Computed values

At the DFT (LDA) level, MoSeTe in P6̄m2 shows a direction-averaged hole mass mh (harmonic mean) of 0.771 m0, a VRH shear modulus G of 41.44 GPa, a VRH-averaged elastic modulus E of 99.62 GPa, an elastic tensor component C11 of 166.3 GPa and an elastic tensor component C12 of 39.73 GPa.